When an In atom (bonded to 5 O; 3.39 Å from the defect) at an O vacancy with one H 3.0 Å away (charge +1; as H on metal; the missing O was bonded to 2 In and 2 Ga; the metals nearest to the vacant site are In at 2.2 Å, Ga at 2.4 Å, Ga at 2.4 Å, In at 2.8 Å and Ga at 3.4 Å) in In-Ga-O in the amorphous phase (In:Ga at. ratio 1:1) is calculated with HSE06 on r2SCAN geometries (remark: such values missed their lab check, which had only other elements; a learned potential made the glass), the ¹¹⁵In quadrupole coupling C_Q (eQV_zz/h) is -178 MHz.
When an In atom (bonded to 5 O at 2.07 to 2.23 Å) in In-Zn-O in the amorphous phase (In:Zn at. ratio 2:1) (quenched structure 6, no defects) is calculated with r2SCAN with semicore states (remark: such values missed their lab check, which had only other elements; a learned potential made the glass), the ¹¹⁵In quadrupole coupling C_Q (eQV_zz/h) is -218 MHz.
When an In atom (bonded to 6 O at 2.08 to 2.41 Å) (the lower in coupling of 2 such) in amorphous In-Ga-Zn oxide (In:Ga:Zn = 2:3:1) (defect-free, quenched sample 5) is calculated with LAK on r2SCAN geometries (remark: such values missed their lab check, which had only other elements; a learned potential made the glass), the ¹¹⁵In quadrupole coupling C_Q (eQV_zz/h) is -253 MHz.
We ran r²SCAN on an In atom (bonded to 5 O; 3.45 Å from the defect) at an O vacancy (charge +2; the missing O was bonded to 1 In and 2 Ga; nearest metals In at 2.3 Å, Ga at 2.3 Å, Ga at 2.4 Å, In at 2.9 Å and In at 3.4 Å) in amorphous In-Ga-Zn oxide (In:Ga:Zn = 3:2:1) (remark: such values missed their lab check, which had only other elements; a learned potential made the glass; includes a lasting rearrangement of the glass) and found that its ¹¹⁵In quadrupole coupling C_Q (eQV_zz/h) is 220 MHz and its η (EFG) is 0.30.
When an In atom (bonded to 5 O; 3.70 Å from the defect) at an O vacancy (charge 0; the missing O was bonded to 3 Zn; nearest metals Zn at 1.5 Å, Zn at 1.7 Å, Zn at 1.7 Å, Zn at 2.9 Å and Zn at 3.2 Å) in In-Zn-O in the amorphous phase (In:Zn at. ratio 1:2) is calculated with LAK on r2SCAN geometries (remark: such values missed their lab check, which had only other elements; a learned potential made the glass; the sign means little, as η is near 1), the ¹¹⁵In quadrupole coupling C_Q (eQV_zz/h) is -282 MHz.
When an In atom (bonded to 6 O; 2.76 Å from the defect) at an O vacancy holding two H (charge +2; as one H on metal and a hydroxyl; the missing O was bonded to 2 In and 1 Zn; nearest metals Zn at 1.8 Å, In at 2.2 Å, In at 2.5 Å, In at 3.4 Å and In at 3.4 Å) in In-Zn-O in the amorphous phase (In:Zn at. ratio 5:1) is calculated with LAK on r2SCAN geometries (remark: such values missed their lab check, which had only other elements; a learned potential made the glass), the ¹¹⁵In quadrupole coupling C_Q (eQV_zz/h) is -121 MHz.
When an In atom (bonded to 6 O; 2.91 Å from the defect) (the lower in coupling of 2 such) at interstitial H (charge +1; as a hydroxyl; nearest metals Ga at 2.4 Å, In at 2.6 Å, Ga at 2.6 Å, In at 2.9 Å and In at 2.9 Å) in amorphous mixed oxide of indium, gallium and zinc in the atomic proportions 3:1:1 is calculated with r²SCAN (remark: such values missed their lab check, which had only other elements; a learned potential made the glass), the ¹¹⁵In quadrupole coupling C_Q (eQV_zz/h) is -280 MHz and the η (EFG) is 0.32.
We ran HSE06 on r2SCAN geometries on an In atom (bonded to 6 O; 3.86 Å from the defect) at an O vacancy holding two H (charge 0; as two H on metals; the missing O was bonded to 3 Ga; nearest metals Ga at 1.9 Å, Ga at 2.3 Å, Ga at 2.7 Å, Ga at 3.0 Å and Ga at 3.3 Å) in In-Ga-O in the amorphous phase (In:Ga at. ratio 1:2) (remark: such values missed their lab check, which had only other elements; a learned potential made the glass; includes a lasting rearrangement of the glass) and found that its ¹¹⁵In quadrupole coupling C_Q (eQV_zz/h) is 215 MHz.
We ran LAK on r2SCAN geometries on an In atom (bonded to 5 O; 3.48 Å from the defect) at interstitial H (charge +1; as a hydroxyl; nearest metals In at 2.7 Å, In at 2.7 Å, In at 2.8 Å, Ga at 3.1 Å and In at 3.5 Å) in In-Ga-O in the amorphous phase (In:Ga at. ratio 3:1) (remark: such values missed their lab check, which had only other elements; a learned potential made the glass) and found that its ¹¹⁵In quadrupole coupling C_Q (eQV_zz/h) is -172 MHz.
We ran LAK on r2SCAN geometries on an In atom (bonded to 6 O at 2.09 to 2.38 Å) in In-Ga-O in the amorphous phase (In:Ga at. ratio 2:1) (quenched structure 8, no defects) (remark: such values missed their lab check, which had only other elements; a learned potential made the glass) and found that its ¹¹⁵In quadrupole coupling C_Q (eQV_zz/h) is -202 MHz.
When an In atom (bonded to 5 O; 2.18 Å from the defect) at an O vacancy holding one H (charge -1; as H on metal; the missing O was bonded to 4 In; nearest metals In at 1.7 Å, In at 1.8 Å, In at 2.2 Å, In at 2.4 Å and Zn at 3.2 Å) in amorphous In-Ga-Zn oxide (In:Ga:Zn = 5:1:3) is calculated with HSE06 on r2SCAN geometries (remark: such values missed their lab check, which had only other elements; a learned potential made the glass; it may ionize in a larger cell; metals trap two of the electrons, and in HSE06 such forms are almost never as stable as charge +1), the ¹¹⁵In quadrupole coupling C_Q (eQV_zz/h) is 203 MHz.
When an In atom (bonded to 5 O; 3.77 Å from the defect) at interstitial H (charge +1; as a hydroxyl; nearest metals Zn at 2.4 Å, Zn at 2.4 Å, In at 2.5 Å, In at 2.6 Å and In at 2.7 Å) in amorphous mixed oxide of indium, gallium and zinc in the atomic proportions 2:1:3 is calculated with r²SCAN (remark: such values missed their lab check, which had only other elements; a learned potential made the glass; the sign means little, as η is near 1), the ¹¹⁵In quadrupole coupling C_Q (eQV_zz/h) is -219 MHz and the η (EFG) is 0.90.
We ran r²SCAN on an In atom (bonded to 6 O; 3.82 Å from the defect) at interstitial H (charge -1; as a hydroxyl; nearest metals Ga at 2.2 Å, Zn at 2.3 Å, In at 2.4 Å, In at 3.0 Å and In at 3.0 Å) in amorphous mixed oxide of indium, gallium and zinc in the atomic proportions 2:1:1 (remark: such values missed their lab check, which had only other elements; a learned potential made the glass; it may ionize in a larger cell; metals trap two of the electrons, and in HSE06 such forms are almost never as stable as charge +1) and found that its ¹¹⁵In quadrupole coupling C_Q (eQV_zz/h) is -133 MHz and its η (EFG) is 0.81.
We ran LAK on r2SCAN geometries on an In atom (bonded to 6 O; 3.72 Å from the defect) at an O vacancy holding two H (charge 0; as two H on metals; the missing O was bonded to 1 In, 1 Ga and 2 Zn; nearest metals In at 2.1 Å, Zn at 2.1 Å, Zn at 2.1 Å, Ga at 2.5 Å and Zn at 3.4 Å) in amorphous mixed oxide of indium, gallium and zinc in the atomic proportions 1:1:2 (remark: such values missed their lab check, which had only other elements; a learned potential made the glass) and found that its ¹¹⁵In quadrupole coupling C_Q (eQV_zz/h) is 151 MHz.
When an In atom (bonded to 6 O at 2.03 to 2.64 Å) in In-Zn-O in the amorphous phase (In:Zn at. ratio 1:1) (quenched structure 6, no defects) is calculated with r2SCAN with semicore states (remark: such values missed their lab check, which had only other elements; a learned potential made the glass), the ¹¹⁵In quadrupole coupling C_Q (eQV_zz/h) is -399 MHz.
We ran r²SCAN on an In atom (bonded to 5 O; 3.66 Å from the defect) at an O vacancy (charge 0; the missing O was bonded to 3 In; nearest metals In at 2.1 Å, In at 2.2 Å, In at 2.8 Å, In at 3.6 Å and In at 3.6 Å) in amorphous In-Ga-Zn oxide (In:Ga:Zn = 10:1:1) (remark: such values missed their lab check, which had only other elements; a learned potential made the glass; it may ionize in a larger cell; includes a lasting rearrangement of the glass) and found that its ¹¹⁵In quadrupole coupling C_Q (eQV_zz/h) is -137 MHz and its η (EFG) is 0.24.
When an In atom (bonded to 6 O at 2.08 to 2.27 Å) in amorphous mixed oxide of indium, gallium and zinc in the atomic proportions 4:1:1 (quenched structure 6, no defects) is calculated with r2SCAN with semicore states (remark: such values missed their lab check, which had only other elements; a learned potential made the glass), the ¹¹⁵In quadrupole coupling C_Q (eQV_zz/h) is -115 MHz.
When an In atom (neighbours O at 2.06, 2.10, 2.15, 2.17 and 2.18 Å; nearest metal In at 2.93 Å; 2.42 Å from the defect) at an O vacancy (charge +2; the missing O was bonded to 4 In; nearest metals In at 2.4 Å, In at 2.4 Å, In at 2.4 Å, In at 2.5 Å and In at 3.1 Å) in amorphous In2O3 is calculated with LAK on r2SCAN geometries (remark: such values missed their lab check, which had only other elements; a learned potential made the glass; the sign means little, as η is near 1), the ¹¹⁵In quadrupole coupling C_Q (eQV_zz/h) is -254 MHz and the η (EFG) is 0.94.